Simulation summary

Mg4SnSb (P4/mmm), (101) surface, 15.7 Å film | BEEF-vdW (remark: doubtful: it includes the strain energy of another functional's geometry) | surface energy σ: 0.48 J m-2
In4AlP4Sb (Imm2) | HSE06 hybrid DFT | calculated Eg (direct): 0.992 eV
Zn3CdSSe2Te (Ima2) | B3LYP | calculated VBM–CBM gap: 1.75 eV
In7As3Sb4 (R3m), Sn substituting for Sb (site 4 of 4), 8.33% Sn | r²SCAN+rVV10 (remark: doubtful) | total spin moment per cell: 0.330 μ_B | largest local spin magnetic moment μ_spin: 0.039 μ_B
magnesium orthosilicate (Mg2SiO4) (P-3m1), Mn_Si, 1 out of 6 | HSE06 hybrid DFT | unit-cell edge length a: 5.943 Å | cell length c: 4.826 Å | ⟨dNN⟩ (dopant site, 4-fold coordination): 1.772 Å | ΔV/V (per-atom volumes): 0.959 %
Cu2RhSe4 (P2/m) | r2SCAN meta-GGA | density of electronic states g(E) within roughly 0.4 eV on either side of the Fermi level: 0.419 states/eV per atom
HfZr3Se8 (P1) | HSE06 hybrid DFT (remark: doubtful: it includes the strain energy of another functional's geometry) | ΔE_mix vs. Pca21 ZrSe2 and Pca21 HfSe2: -0.033 meV/atom
rock-salt yttrium monophosphide (Fm-3m), S_P, 1 out of 16 | r2SCAN meta-GGA | unit-cell edge length a: 5.673 Å | ⟨dNN⟩ (dopant site, 6-fold coordination): 2.870 Å | ΔV/V (per-atom volumes): -0.465 %